We ran PBEsol on ZnIn₂Te₂Se₂ (No. 5) and found that its formation energy is -0.43 eV per atom.

When Hf₂Ge₂SeS (No. 99) is calculated with PET-OMAD-S (machine-learned potential) (remark: without LO-TO splitting), the highest zone-center phonon frequency is 255 cm⁻¹.

We ran r2SCAN+D3(BJ) on Ac3LuO4Se2 (Cm) (remark: doubtful: it includes the strain energy of another functional's geometry) and found that its formation energy is -3.33 eV per atom.

When LaSc₂NC₂ (No. 164) is calculated with HSE06, the volume is 14.5 Å³ per atom.